{"formula": "1,3-cyclohexadiene dissociation (C6H8* → cyclo-CH2CHCHCHCHCH* + H*) on Ru(10-15)", "case": "chd: 1,3-cyclohexadiene", "xc": "rev-vdW-DF2", "length of the breaking C-H bond in the transition state [Å]": 1.44, "TS imaginary mode frequency with a frozen slab (absolute value) [cm^-1]": 585, "net Bader charge on the adsorbate in the activated complex [e]": -0.25, "zero-point vibrational energy correction to the forward reaction barrier [eV]": -0.12}